Crystal & Space group & System & Functional & Result \\
\hline
MgScNi & P4/mmm & (110) surface, 9.0 Å film & DFT-LDA & density of states within about 0.2 eV of the Fermi level 0.759 states/eV per atom \\
MgZn5SSe5 & Cm & neutral Se vacancy (site 5 of 5), 36-atom cell & HISS & calculated widest gap near the Fermi level 2.811 eV; calculated gap between filled and empty levels 2.811 eV \\